freestanding ZnO thin film with (0001) orientation and 7 cation layers derived from the wurtzite structure (P63mc), p(2×2), +P face capped with 2 OH⁻ and −P face with 2 H⁺, 1 Be on Zn sites per 36 Å², dopants in the top cation layer of the +P face; one-shot HSE06 on r²SCAN+rVV10 orbitals and geometries (remark: not checked against measurements); solution energy (taking up wurtzite BeO and giving off wurtzite ZnO): 0.463 eV per Be
solution-phase (water) hydrolytic cleavage of Si-H in cluster SiH(GeH$_{3}$)$_{2}$-H representing SiGe, under acid with H$_{3}$O⁺, 3 more waters included explicitly, 1 mol dm⁻³ etchant, proceeds directly with no adduct; PBE0-D3(BJ)/SMD//B3LYP-D4 (remark: this method missed its lab check; the change with temperature is unreliable; probably too high, as the hydronium must stay beside the bond); lg(k/s⁻¹) per bond from Eyring theory at 80 °C and c(etchant) = 1 mol/L: -7.7; lg(k/s⁻¹) per bond from Eyring theory at 160 °C and c(etchant) = 1 mol/L: -5.5
hydroxyl-terminated α-Al$_{2}$O$_{3}$(0001) at a bridging OH coverage of 15.3 nm⁻², intact adsorbed (3-aminopropyl)triethoxysilane, adsorbed at a surface density of 0.73 × 10¹⁴ per cm²; r²SCAN on r²SCAN+rVV10 geometries; ΔVL on adsorption with respect to the adsorbate-free substrate: -0.53 eV
Langmuir–Hinshelwood step cyclo[CCH$_{2}$CH$_{2}$CHCHCH$_{2}$CH$_{2}$CH](a) + O(a) → cyclo[CCH$_{2}$CH$_{2}$CHCHCH$_{2}$CHCH](a) + OH(a) over Rh(100); RPBE//rev-vdW-DF2; E$_{act}$ vs. separately adsorbed reactants: 1.12 eV
amorphous Ga$_{2}$O$_{3}$, Ga atom (neighbours O at 1.88, 1.93 and 1.94 Å; H at 1.54 Å; nearest metal Ga at 2.76 Å; 1.54 Å from the defect) at an O vacancy holding one H (charge 0; as H on metal; the missing O was bonded to 3 Ga; nearest metals Ga at 1.6 Å, Ga at 1.8 Å, Ga at 2.3 Å, Ga at 3.3 Å and Ga at 3.7 Å); DFT (r2SCAN) (remark: a learned potential made the glass; this form is never the stable one in HSE06); spin-up minus spin-down s-electron count in the atomic PAW sphere: -0.004 electrons; l = 1 projected spin population in the atom's PAW augmentation sphere: 0.022 electrons; d-orbital spin population in the atom's PAW sphere: 0.011 electrons
a Ga dangling bond (backed by three N) near the interface of HfO2 on GaN(0001), 0.7 Å into the GaN from interface 1, the Ga face, (0001), of GaN against HfO2, total charge 0, reaction: Ga-H + H′2 → Ga-H′ + HH′; RPBE + transition-state theory with a kT/h prefactor (remark: one path at one site in one model; not checked against measurements); log10(k$_{f}$/s⁻¹) with zero-point energy correction at 125 °C: -5.3; log10(k$_{f}$/s⁻¹) with zero-point energy correction at 400 °C: 2.3; log10 of the ZPE-corrected reverse rate constant in s⁻¹ at 125 °C: -5.3; log10 of the ZPE-corrected reverse rate constant in s⁻¹ at 400 °C: 2.3
Sr-for-Hf substitution at a (011)-plane 90° domain wall with head-to-tail polarization in the Pca2_1 phase of HfO$_{2}$, twin with axes permuted to (a,c,b), O remaining in its tetrahedral cation cage as the wall advances, one defect of charge -2 per 74 Å² of wall, located at (0, 0, 0) in the nonpolar parent cell; HSE06 on r²SCAN+rVV10 geometries (remark: not checked against measurements; the periodic cell distorts the wall's potential step; the wall slides freely from some places; uncorrected for its images' field, which can attract the wall); overall energy barrier for the domain wall to pass the defect, easier direction: 0.398 eV; highest overall energy barrier for domain-wall motion past the defect in the harder direction: 0.587 eV
intact Si–O bond close to the interface of SiO$_{2}$ on Si$_{0.5}$Ge$_{0.5}$(001) strained to the Si lattice, 0.8 Å into the amorphous SiO2 from interface 1, total charge 0, reaction: Si-O + H2 → Si-H + H-O; r²SCAN + harmonic transition-state theory (remark: one path at one site in one model; only H's modes are counted; no tunnelling; not checked against measurements); forward H/D kinetic isotope effect at 125 °C: 1.1; forward H/D kinetic isotope effect at 400 °C: 1.5; k$_{H}$/k$_{D}$ for the reverse reaction at 125 °C: 3.1; k$_{H}$/k$_{D}$ for the reverse reaction at 400 °C: 2.2
CH$_{3}$OH* → CH$_{3}$O* + H* step on Al-terminated D0₂₃-ZrAl$_{3}$(110); rev-vdW-DF2; d(O–H) at the transition state for the bond being cleaved: 1.32 angstrom; imaginary frequency of the transition state (magnitude, rigid slab): 1190 cm^-1; net Bader charge on the adsorbate in the activated complex: -0.92 e; ΔZPE‡ (forward): -0.20 eV
β-Si$_{3}$N$_{4}$(0001) with NH$_{2}$ and NH coverages of 6.0 and 6.0 nm⁻², etch step (*N)2(*NH)Si(OH) + HCl(g) → (*N)2(*NH)SiCl + H2O(g) (HCl replacing OH), in-plane cell area of 1.50 nm²; transition-state theory on rev-vdW-DF2//r²SCAN+rVV10 (remark: r2SCAN+rVV10 missed its lab check on barriers; a higher saddle may lie on the way); log₁₀[r(1 Torr, 250 °C)/s⁻¹] for reaction from the gas phase (r per free site): -11.3; log₁₀[r(1 Torr, 600 °C)/s⁻¹] for reaction from the gas phase (r per free site): -5.6
thermal ALD of Mo on Mo(110) from MoOCl3, then NH3, then H2, doses: 10 Pa for 2 s then 100 Pa for 10 s then 100 Pa for 10 s, with 5 s purges; a mean-field microkinetic model on r²SCAN+rVV10//rev-vdW-DF2 (worse than guessing on published processes) (remark: this model missed its lab check; saturation is unsure, as dense layers rebuild the surface; no growth of Mo, with solid MoO2 favoured; that may be false, as this functional puts deposition too far uphill); net areal density of Mo atoms added per cycle at 200 °C: 0.00 atoms/nm²
Si(100)-(2×1):H,NH$_{2}$ (one of each per dimer, NH$_{2}$ at the same end of every dimer in a row), band of the Hf-Cl stretch of Cl bonded to Hf (the lower in wavenumber of 2 such; one mode per cell) at the reacting site after the step N-H* + HfCl4 → N-HfCl3* + HCl, simulation cell of 1.2 nm²; DFT-PBEsol (remark: the product may have lower forms); mean internuclear distance r of the bonds taking part in the stretch: 2.403 angstrom
B monomer on Au(100); DFT-PBEsol (remark: not checked against measurements); E$_{ad}$, free-atom reference (negative for exothermic adsorption): -6.087 eV
gas-phase reaction between Nb(N(CH$_{3}$)$_{2}$)5 and Al(CH$_{3}$)$_{3}$ that forms Nb(N(CH$_{3}$)$_{2}$)4(CH$_{3}$) and Al(N(CH$_{3}$)$_{2}$)(CH$_{3}$)$_{2}$; ωB97X-D3(BJ); new Nb–C bond length in the first product: 2.20 angstrom; Mayer bond order (MBO) of the newly formed Nb–C bond in the first product: 1.13; q_Nb (Hirshfeld, product 1): 0.82 e; Al-N bond length in the second product (bond formed by the reaction): 1.78 angstrom; Mayer bond order of the second product's new aluminum–nitrogen bond: 1.14; Hirshfeld charge of the aluminum atom in the second product: 0.57 e
second intermediate in the aqueous cleavage of the Si-N bond of SiH(OH)2-NHSiH3 (a cluster model of silicon nitride) by HO2⁻ (keeping its O-O bond), 3 further explicit waters, etchant at 1 mol/L, associative path; at this point: adduct; B3LYP-D4/C-PCM; length of the Si–N bond to the leaving group: 2.147 angstrom
transition state for diffusion of C into the Si/Ti-terminated C54-TiSi2(131) surface, axes a < b < c, 1.4 C atoms/nm², between its most stable site on the surface and that up to 2.15 Å deep; rev-vdW-DF2 (remark: the highest saddle may be that of a move along the surface; rough, as the saddle is mainly a motion of other atoms; the saddle leads to a state with a displaced host atom); lower transverse-mode frequency of carbon in the rigid-lattice approximation: 421 cm^-1; wavenumber ν̃ of the higher of two localised C modes across the path in a static lattice: 668 cm^-1
free-standing (111) slab of polar orthorhombic (Pca21) HfO$_{2}$ with 10 cation layers, polar axis along c, 4 H$_{2}$O adsorbed on each surface and 1 H⁺ transferred from the positive to the negative surface per 45 Å² cell; r²SCAN+rVV10 (remark: not checked against measurements); surface formation energy (mean of both faces, relative to the crystal and free H2O at 0 K): -0.29 J/m²; energy with respect to the bulk monoclinic (P21/c) phase and isolated H$_{2}$O at 0 K: 3.8 meV per cation; relative energy of the parent bulk polymorph, referenced to bulk monoclinic P21/c: 44.8 meV per cation; cumulative H$_{2}$O adsorption energy per cell on the initially bare film (negative if energetically favoured): -12.621 eV
missing O atom near the interface of amorphous La$_{2}$O$_{3}$ with amorphous SiO$_{2}$, z = 3.1 Å into amorphous La$_{2}$O$_{3}$, with z = 0 at interface 1; HISS (remark: one site in one model; a lower structure may be missing; the same calculation in HSE06 missed its lab check); E(+2/+1) − E$_{V}$, with E$_{V}$ of amorphous La$_{2}$O$_{3}$: 4.29 eV
Si$_{2}$N$_{2}$O in Cmc2$_{1}$, orthorhombic, aluminum dopant on a silicon site neighboring a nitrogen-on-oxygen antisite, charge 0, spin 1, about C1 symmetry, nucleus: O with 2 Si at 1.62 to 1.63 Å, 5.16 Å from the atom with the most spin; PBEsol on HSE06 geometries; ¹⁷O isotropic hyperfine coupling constant: -1.88 MHz; A$_{dip}$(¹⁷O) (A∥ = A$_{iso}$ + 2A_dip): -0.40 MHz; C$_{Q}$(¹⁷O): -4.97 MHz; spin density integrated over the atom's Voronoi cell: 0.005 electrons
clean Cu(100), surface Cu atom (bonded to H and 8 Cu, and to Si of the adsorbate; 0.1 Å above the adsorbate-free surface's top heavy atom; one of 3 alike) beside reacted trisilylamine (split into H8NSi3 (on Cu) and H (on Cu)), adsorbed at a surface density of 0.99 × 10¹⁴ per cm²; RPBE ΔSCF on r²SCAN+rVV10 geometries (remark: its lab check passed, but had no case like this; other products may be lower); BE(Cu 2p3/2) relative to the Fermi edge with single-line experimental calibration: 933.00 eV; Cu 2p3/2 BE shift from the substrate signal: 0.19 eV
amorphous mixed oxide of indium, gallium and zinc in the atomic proportions 4:1:1, In atom (bonded to 6 O; 3.83 Å from the defect) at an O vacancy holding one H (charge -1; as H on metal; the missing O was bonded to 2 In, 1 Ga and 1 Zn; nearest metals Zn at 2.0 Å, In at 2.2 Å, In at 2.3 Å, Ga at 2.5 Å and Ga at 3.3 Å); LAK on r²SCAN geometries (remark: such values missed their lab check, which had only other elements; a learned potential made the glass; it may ionize in a larger cell; metals trap two of the electrons, and in HSE06 such forms are almost never as stable as charge +1); ¹¹⁵In NQCC (C_Q): 167 MHz
low-density non-crystalline InGaZnO$_{4}$ (mass density 5.53 g/cm³), In atom (neighbours O at 2.04, 2.13, 2.13, 2.17 and 2.17 Å; nearest metal Zn at 3.01 Å; 4.26 Å from the defect) at an O vacancy with one H 2.6 Å away (charge 0; as H on metal; the missing O was bonded to 1 Ga and 3 Zn; the metals nearest to the vacant site are Ga at 2.0 Å, Zn at 2.3 Å, Zn at 2.6 Å, Zn at 2.8 Å and Zn at 3.3 Å); LAK on r²SCAN geometries (remark: a learned potential made the glass; the structure isn't a minimum in HSE06; it may ionize in a larger cell; this form is never the stable one in HSE06); spin-up minus spin-down s-electron count in the atomic PAW sphere: 0.008 electrons; l = 1 projected spin population in the atom's PAW augmentation sphere: 0.001 electrons; d-orbital spin population in the atom's PAW sphere: 0.000 electrons
Cu-Al compound CuAl$_{2}$ in I4/mcm, tetragonal, vanadium dopant on an aluminum site, chemical-potential range limited by precipitation of the pure elements or by vacancies forming spontaneously, without other compounds as competing phases; optB86b-vdW on r²SCAN geometries (remark: not checked against measurements); dissolution energy of V from bulk V (Cu-rich): 0.53 eV; dissolution energy of V from bulk V (Al-rich): 0.77 eV
C on Ga's site with added H near the interface of Al2O3 on GaN(0001), depth 5.9 Å in the GaN, Ga-polar (0001) face against Al$_{2}$O$_{3}$, interface 1; hybrid DFT (HSE06) (remark: one site in one model); M$_{tot}$ (spin) for charge state 0: 0.00 Bohr magnetons